Relaxed structures from a DFT study of Sr on Hf's site next to interstitial H in HfO2 (Pca21)

They can include metastable forms and reference structures, such as a clean host or a free molecule. Learned potentials proposed many of the starting structures, and made any amorphous part.

A periodic cell (HHf47O96Sr, charge -3), relaxed in r2SCAN:
145
Lattice="-5.2462 -10.0603 5.0588 -5.2462 5.0301 -10.1176 5.2462 -5.0301 -10.1176" pbc="T T T"
Hf -0.169 -1.19 -17.695
O -1.4 -4.856 -16.485
O -1.416 0.197 -16.428
O -3.303 -2.883 -15.854
O -0.696 -2.153 -15.859
Hf -2.444 -6.192 -15.183
Hf -2.45 -1.184 -15.164
Hf 0.165 -3.869 -15.143
O -1.344 -4.717 -13.995
O -3.894 -5.261 -13.923
O -3.853 -0.201 -13.91
O -1.224 0.21 -13.908
O -2.054 -7.293 -13.483
O -4.548 -2.869 -13.355
O -4.614 -7.942 -13.322
O 0.7 -2.83 -13.327
O -1.945 -2.114 -13.307
Hf -2.809 -8.901 -12.658
Hf -5.424 -6.207 -12.663
Hf -2.767 -3.888 -12.666
Sr -0.067 -6.357 -12.61
Hf 2.498 -3.839 -12.615
Hf -0.168 -1.162 -12.636
Hf -2.792 1.164 -12.65
O -4.058 -10.256 -11.37
O -1.444 -9.925 -11.381
O -4.03 -5.23 -11.417
O 3.932 -4.786 -11.361
O -4.019 -0.196 -11.389
O -1.399 0.22 -11.366
O 1.393 -5.117 -11.274
O -1.444 -4.759 -11.303
O -5.953 -2.179 -10.879
O -3.322 -7.896 -10.832
O -5.946 -7.193 -10.814
O -3.331 -2.852 -10.84
O 1.919 -2.782 -10.809
O -0.675 -2.137 -10.823
O -3.301 2.168 -10.833
O -0.731 -7.198 -10.43
Hf 0.2 -8.918 -10.167
Hf -5.075 -3.867 -10.172
Hf -2.464 -11.241 -10.103
Hf -5.076 -8.889 -10.123
Hf -2.435 -6.197 -10.104
Hf 2.833 -6.158 -10.102
Hf 0.182 -3.86 -10.123
Hf -2.444 -1.18 -10.136
Hf -5.067 1.172 -10.116
O -1.22 -9.844 -8.854
O -3.876 -5.247 -8.892
O -6.464 -4.842 -8.888
O -3.815 -0.196 -8.851
O -6.439 0.173 -8.87
O -3.842 -10.246 -8.848
O 1.408 -5.24 -8.808
O -1.194 -4.841 -8.84
O 4.024 -4.831 -8.836
O -1.217 0.195 -8.829
O -4.562 -2.873 -8.413
O -1.888 -2.191 -8.378
O -1.91 -12.2 -8.288
O -4.56 -7.91 -8.291
O -7.169 -7.197 -8.298
O 3.32 -7.188 -8.25
O 0.688 -2.874 -8.259
O -7.162 -2.173 -8.297
O -4.546 2.154 -8.285
O 0.694 -7.942 -8.216
O -2.012 -7.121 -8.131
Hf -2.775 -3.883 -7.694
Hf -0.156 -11.213 -7.595
Hf -2.793 -8.88 -7.573
Hf 2.459 -8.9 -7.59
Hf -5.425 -6.206 -7.622
Hf -0.168 -6.232 -7.598
Hf 2.441 -3.86 -7.574
Hf -8.041 -3.846 -7.601
Hf -5.379 -1.192 -7.587
Hf -0.217 -1.182 -7.551
Hf -2.788 1.153 -7.543
O -3.994 -5.248 -6.366
O -6.642 -4.853 -6.372
O -4.031 -10.223 -6.315
O 1.22 -10.247 -6.326
O -1.397 -9.846 -6.323
O -9.221 -5.224 -6.302
O 1.214 -5.244 -6.309
O -1.405 -4.819 -6.33
O -4.078 -0.171 -6.318
O -1.443 0.151 -6.288
O -3.352 -2.782 -6.13
O -5.922 -7.184 -5.77
O 1.919 -2.879 -5.751
O -8.602 -2.85 -5.812
O -5.97 -2.197 -5.816
O -3.337 2.205 -5.795
O -0.693 -12.192 -5.744
O -3.315 -7.915 -5.708
O -0.681 -7.172 -5.717
O -0.737 -2.191 -5.708
Hf -5.008 -3.873 -5.166
Hf 0.186 -13.903 -5.06
Hf 0.179 -8.888 -5.051
Hf -7.675 -6.196 -5.062
Hf -2.442 -6.198 -5.07
Hf 0.159 -3.883 -5.058
Hf -2.456 -11.196 -5.045
Hf -5.083 -8.883 -5.031
Hf -2.552 -1.358 -4.893
O -3.995 -2.693 -3.863
O -3.7 0.001 -3.858
O -3.858 -10.255 -3.774
O -1.233 -9.842 -3.789
O -3.893 -5.258 -3.806
O -9.082 -5.239 -3.792
O -6.435 -4.811 -3.834
O -1.248 -4.834 -3.807
O -1.159 0.155 -3.753
O -1.949 -12.212 -3.223
O -4.565 -7.904 -3.192
O -7.161 -7.197 -3.244
O -1.942 -7.187 -3.227
O 0.722 -2.88 -3.234
O -1.833 -2.165 -3.05
Hf -2.811 -8.878 -2.511
Hf -5.421 -6.173 -2.528
Hf -0.181 -6.187 -2.546
Hf -2.919 -3.864 -2.468
Hf -0.115 -1.173 -2.496
H -4.897 -3.632 -2.029
O -4.047 -10.292 -1.253
O -1.414 -9.891 -1.287
O -1.368 -4.81 -1.275
O -3.911 -5.433 -1.228
O -5.948 -7.22 -0.696
O -3.286 -7.986 -0.645
O -3.258 -2.876 -0.622
O -0.636 -2.114 -0.617
Hf -2.46 -11.231 -0.008
Hf -5.108 -8.923 0.008
Hf -2.417 -6.231 -0.005
O -3.819 -10.267 1.277
O -3.828 -5.24 1.267
O -4.563 -7.9 1.826
